- CuSO3 (C2/m), neutral missing O atom (3-fold site), supercell size: 30 atoms, reference: pure elements: LDA (remark: doubtful: it includes the strain energy of another functional's geometry) E_form 3.09 eV
- BaRhBiO6 (P312), neutral Ba self-interstitial, supercell size: 27 atoms, reference: pure elements: SCAN+rVV10 (remark: doubtful: it includes the strain energy of another functional's geometry) E_form -4.89 eV